* TiN (100), bare, tricarbonyl(1,3-cyclohexadiene)ruthenium adsorbed on a full inhibitor layer of trimethoxy(propyl)silane (bound by Si(nPr)(OMe)3 → SiC5H13O2* + CH3O*; 1.7 per nm²), slab cell with a surface area of 1.78 nm²: r2SCAN+rVV10 shortest oxygen–titanium distance, from the molecule to the surface 2.29 Å, elevation of the precursor's Ru above the highest non-hydrogen atom of the undisturbed layer 0.7 Å, net Bader charge of the adsorbed molecule -0.09 e